compound, symmetry, case, theory, remark, result
"amorphous Si2N2O with NH2, OH and NH surface densities of 1.7, 3.4 and 3.4 nm⁻², respectively", -, "etch step (*NH)2(*O)Si(OH) + HF(g) + H2O(g) → (*NH)(*O)SiF(OH) + *NH2 + H2O(g) (HF breaking the Si-N back bond, with H2O as the proton's relay), Si site, starting coordination 2 O (1.62, 1.66 Å) + 2 N (1.70, 1.73 Å), rupture of the 1.73 Å bond, lateral cell area 1.18 nm²", transition-state theory on HSE06-D3(BJ)//r²SCAN+rVV10, "r2SCAN+rVV10 missed its lab check on barriers; a higher saddle may lie on the way; its edge-sharing tetrahedra may be unusually reactive; one patch of a glass that a learned potential made; one site of one small amorphous model; the surface is metastable, as it has a lower form", log10 of the rate constant in s⁻¹ for reaction from the adsorbed state at 25 °C -12.1; log10 of the rate constant in s⁻¹ for reaction from the adsorbed state at 250 °C -2.4; log10 of the rate constant in s⁻¹ for reaction from the adsorbed state at 600 °C 2.7
TaC, Fm-3m, "in shear on (110) along [1-10], other stresses relaxed", r2SCAN, this method missed its lab check; in r2SCAN an instability sets in before the peak, ideal shear strength τ_max (first peak of true stress vs. strain) 38.5 GPa; theoretical strength as a fraction of the shear modulus (τ_th/μ) 0.115
gallium(III) antimonide-I, -, "Co at an interstitial site (Co_i), μ_i = μ_i(pure element) for every species", rev-vdW-DF2 with HSE06 band edges, an unsure finite-size correction; a lower state may be missing; not checked against measurements, formation energy with the Fermi level at midgap 2.26 eV; preferred defect charge q with the electron chemical potential at mid-gap 1 e
clean monoclinic ZrO2(-111) surface, -, "C atom (bonded to 3 H and Al, and to Zr of the surface) of intact adsorbed AlMe2Cl, adsorbed at an areal density of 0.75/nm²", r²SCAN on r²SCAN+rVV10 geometries, -, atoms-in-molecules (AIM) charge on C in the ground state -0.76 e; atoms-in-molecules (AIM) charge on C with the core vacancy present and its charge counted -1.37 e; Bader electrons gained by the adsorbate upon core-hole creation (overestimates the charge transfer) 0.15
"hydroxylated α-cristobalite SiO2(101) (single silanols, 4.9 OH/nm²)", -, "band of the rock of CH2 bonded to C and O (the highest in wavenumber of 3 such; one mode per cell) at the reacting site after the step O-HfCl3* + glycol → O-HfCl2(OCH2CH2OH)* + HCl (earlier: HfCl4 binds at O-H and loses Cl as HCl), cell covering 1.6 square nanometres", PBEsol, not checked against measurements; another conformer than in r2SCAN+rVV10; the product may have lower forms, I_IR per cell (E ⊥ surface) 6.6 km/mol
glassy MgSiO3, -, "reaction Mg-O + NH3 → Mg-NH2 + H-O of one molecule with one Mg-O bond, attack at Mg in 5-fold O coordination, breaking a typical 2.09 Å bond to O, which has 1 Si and 3 Mg nearest neighbors and bond angles of 91°, 95° and 104° with that bond", PBE0-D3(BJ) on r²SCAN+rVV10 geometries, the same calculation in r2SCAN+rVV10 missed its lab check on reaction energies; a learned potential made the glass; other bonds change too; the search is unsure in glasses with a metal, "net reaction energy E_rxn (reference: molecule in vacuum and empty glass matrix, negative values favorable) 2.15 eV"
non-crystalline Ga-Zn oxide of metal composition Ga:Zn = 5:1, -, "Ga atom (neighbours O at 1.85, 1.91 and 1.92 Å; nearest metal Zn at 2.86 Å; 1.73 Å from the defect) with the most spin in its sphere at an O vacancy with two H 2.3 and 2.4 Å away (charge +1; as H2; the missing O was bonded to 3 Ga; the metals nearest to the vacant site are Ga at 1.7 Å, Ga at 2.6 Å, Ga at 2.8 Å, Ga at 2.9 Å and Ga at 3.4 Å)", LAK on r²SCAN geometries, a learned potential made the glass; this form is never the stable one in HSE06, N_s↑ − N_s↓ in the atom's PAW sphere 0.207 electrons; p spin population ρ_p inside the atom's PAW sphere 0.133 electrons; d component of the site-projected spin magnetisation (PAW sphere) -0.005 electrons
Ge on Si's site near the interface of SiO2 on Si0.75Ge0.25(110) strained to Si, -, "within a-SiO2, 0.6 Å beyond interface 1, first shell of 4 O", r2SCAN, one site in one model; shallow levels aren't counted, equilibrium defect charge state across the full band gap of Si0.75Ge0.25 0.00 e